When Ni₂AuCd [P4/mmm, No. 123] is calculated with rSCAN, the formation energy is 0.06 eV per atom.
When YInF₄ [C2/c, No. 15] is calculated with r²SCAN, the mean distance from Y to its 6 nearest neighbours is 2.182 Å.
We ran vdW-DF-cx on Ba₃Sr₃P₃ICl₂ [Cm, No. 8] (-2.4% biaxial strain in the (001) plane) and found that its calculated band gap is 1.55 eV.
When InGaAl2P4 [Amm2] (-0.5% biaxial strain in the (001) plane) is calculated with r²SCAN, the volume is 21.5 Å³ per atom.
When Sr₂Zn₃O₅ [Immm, No. 71] is calculated with HSE, the calculated band gap is 2.01 eV.
When CaCdBi₂S₄Br₂ [C2/m, No. 12] is calculated with MACE-MPA-0 (machine-learned potential), the bulk modulus is 32 GPa.
We ran r2SCAN+rVV10+SOC on SnHg₂ZnS₄ [I4̄2m, No. 121] and found that its calculated band gap is 0.59 eV.
When LiAgB₂Te₄ [I4̄, No. 82] is calculated with r²SCAN, the formation energy is -0.07 eV per atom.